{"formula": "triclinic InAl2Sb3", "sg": "P1", "case": "+1.5% uniaxial strain along [001]", "xc": "PBE", "remark": "doubtful: it relaxed to a cell whose proportions differ from the given one's by over 8%", "electron effective mass [m_e]": 0.04}